Calculated properties

Task: estimate the r²SCAN result for a (10-10)-oriented surface of IrF3 (iridium trifluoride) [R-3c, no. 167] (5.7 Å film).
Answer: conduction band minimum below the vacuum level 5.81 eV

Q: What does GGA-PBEsol give for Zr4Ag4Si3Ge5 [I4mm, no. 107]?
A: The V/N is 17.2 Å³ per atom.